At the r2SCAN level, RhZn2 [Cmcm] shows a states at the Fermi level per eV per atom of its element (Rh 4d) of 0.27 and a states at the Fermi level per eV per atom of its element (Zn 3d) of 0.008. According to r2SCAN, LaMgAg4Al2 [R-3m] has a nearest neighbours (Mg–Ag) of 2.65 Å, a nearest neighbours (Ag–Al) of 2.68 Å and a nearest neighbours (La–Ag) of 3.21 Å. At the r2SCAN+rVV10 level, InNpBr4 [C2/c] shows a volume of 35.9 Å³ per atom. According to r2SCAN, Tl5YF8 [I-4] has a computed band gap of 3.49 eV. According to r2SCAN+rVV10, BaAgP [I4_1md] has an electron density of states mass of 0.12 m_e, an effective density of conduction states at 300 K of 1e+18 per cm³, a distance to the next conduction band of 1.17 eV, a hole mass of 0.46 m_e, a hole density of states mass of 2.6 m_e and an effective density of valence states at 300 K of 1e+20 per cm³. According to GW (G₀W₀@HSE06), HfRuIrGa [F-43m] has a quasiparticle weight at valence top of 0.78 and a quasiparticle weight at conduction bottom of 0.74. According to r2SCAN, Na3Ca3AlP4 [P63mc] has a quadrupole coupling size (Ca) of 1.27 MHz, a highest NQR line (Ca) of 0.261 MHz, a field gradient Vzz (Al) of 0.89 ×10²¹ V/m², a field gradient's asymmetry (Al) of 0.00, a quadrupole coupling size (Al) of 3.16 MHz and a highest NQR line (Al) of 0.948 MHz. According to r2SCAN+rVV10, Cu(C4H4N2)(SCN) [P21] has a bulk over shear modulus of 2.41, a longitudinal sound speed of 3.83 km/s, a transverse sound speed of 1.98 km/s, a mean sound speed of 2.22 km/s, a Debye temperature of 295 K and a minimum lattice thermal conductivity of 0.87 W/(m K). According to r2SCAN, Ba(XeF2)5(AsF6)2 [Fmmm] has an electron mass (along c) of 1.4 m_e, an electron mass (along b) of 1.4 m_e and an electron mass (along a) of 3.0 m_e. At the r2SCAN level, IrGa3 [Cmcm] shows an electrons per atom (filled shells, Ir 5d) of 8.1, a band centre from the Fermi level (filled shells, Ir 5d) of -3.20 eV, an electrons per atom (filled shells, Ga 4s) of 1.1, a band centre from the Fermi level (filled shells, Ga 4s) of -6.50 eV, an electrons per atom (filled shells, Ga 4p) of 2.0 and a band centre from the Fermi level (filled shells, Ga 4p) of -4.30 eV. According to r2SCAN, Ag3SnF7 [Cm] has an elastic constant (C44) of 15.0 GPa, an elastic constant (C55) of 11.1 GPa, an elastic constant (C66) of 12.4 GPa, an elastic constant (C15) of 13.7 GPa, an elastic constant (C25) of 5.1 GPa and an elastic constant (C35) of 8.8 GPa. At the r2SCAN level, Y2TiPd3Ga4 [P-4m2] shows a field gradient Vzz (Y) of 4.38 ×10²¹ V/m², a field gradient's asymmetry (Y) of 0.92, a field gradient Vzz (Ti) of -0.31 ×10²¹ V/m², a field gradient's asymmetry (Ti) of 0.00, a quadrupole coupling size (Ti) of 1.84 MHz and a highest NQR line (Ti) of 0.394 MHz. At the r2SCAN+rVV10 level, Rb3BiNp2Te6 [C2/m] shows an electron mass (along b) of 5.1 m_e, an electron mass (at 8° from a) of 6.0 m_e and an electron mass (at 8° from the normal to the ab plane) of 18 m_e. At the r2SCAN level, La2SiO5 [C2/c] shows a volume of 16.3 Å³ per atom. At the r2SCAN+rVV10 level, (NH4)4(HTeOF3)(HTeSO5F3)(SO4) [P1] shows a mean Bader charge (N) of -1.18 e, a mean Bader charge (H) of 0.53 e, a mean Bader charge (Te) of 2.64 e, a mean Bader charge (S) of 4.06 e, a mean Bader charge (O) of -1.38 e and a mean Bader charge (F) of -0.73 e. At the r2SCAN+rVV10 shifted to the HSE06 gap level, C9H7N7 [Pc] shows a refractive index at 589 nm (at 22° from a) of 1.57, a refractive index at 589 nm (at 20° from c) of 2.09 and a refractive index at 589 nm (along b) of 2.09.